Simulation summary

H_i near the amorphous-Al2O3/β-Ga2O3(-201) heterointerface, 0.2 Å into the β-Ga2O3 from interface 1, bonded to 1 O at charge +1, bonded to 3 Al at charge -1
functional: DFT-HSE06
remark: one site in one model; one charge is only metastable; its depth differs with its charge; this method missed its lab check; includes rebonding
vertical level above valence band of β-Ga2O3 (charge 0 to +1): 1.65 eV
relaxation energy after the vertical transition (charge 0 to +1): 4.50 eV
mass-weighted displacement ΔQ between the charge states (+1/0): 5.4 amu^½ Å